DFT results

UCo6Ge6 (uranium cobalt germanide) [#191] | r2SCAN meta-GGA | sizes of spin moments (with spin-orbit coupling, U): 1.73 μB | net spin moment (with spin-orbit coupling): 3.08 μB per formula unit
C10H20N4O4S [#2] | r2SCAN+rVV10 | elastic constant (C45): -17.6 GPa | elastic constant (C46): -14.2 GPa | elastic constant (C56): 10.1 GPa
LaPdGa4 intermetallic [#63] | r2SCAN meta-GGA | field gradient Vzz (La): 5.86 ×10²¹ V/m² | field gradient's asymmetry (La): 0.47 | quadrupole coupling size (La): 29.2 MHz | highest NQR line (La): 6.11 MHz | field gradient Vzz (Pd): -1.36 ×10²¹ V/m² | field gradient's asymmetry (Pd): 0.89
Y3SiN [Cmcm] | r2SCAN meta-GGA | nearest neighbours (Y–N): 2.43 Å | nearest neighbours (Y–Si): 2.95 Å
Sc2NiPt3Si4 (scandium nickel platinum silicide) [#115] | r2SCAN meta-GGA | sizes of spin moments (with spin-orbit coupling, Ni): 0.42 μB
CSiV2 [#194] | r2SCAN meta-GGA | energy of formation: -0.59 eV per atom
Ba5Bi2O2 (barium bismuth oxide) [#123] | GW (G0W0@r2SCAN) | calculated least direct gap: 1.07 eV | quasiparticle weight at valence top: 0.76 | quasiparticle weight at conduction bottom: 0.77
CaNi2Ge2 (calcium nickel germanide) [#139] | r2SCAN meta-GGA | resistivity times mean free path along worst axis: 11.6 ×10⁻¹⁶ Ω m²
AgCl4Sb [#15] | r2SCAN+rVV10 | energy of formation: -0.91 eV per atom
Li4Mg2HgGa intermetallic [#115] | r2SCAN meta-GGA | quadrupole coupling size (Ga): 6.36 MHz | highest NQR line (Ga): 3.18 MHz
TiNbPd2 [Pmmm] | r2SCAN meta-GGA | quadrupole coupling size (Nb): 12.5 MHz | highest NQR line (Nb): 2.06 MHz | field gradient Vzz (Pd): -0.76 ×10²¹ V/m² | field gradient's asymmetry (Pd): 0.25 | quadrupole coupling size (Pd): 12.1 MHz | highest NQR line (Pd): 3.60 MHz
Gd3Pd6Sb5 (gadolinium palladium antimonide) [#59] | r2SCAN meta-GGA | energy of formation: -0.89 eV per atom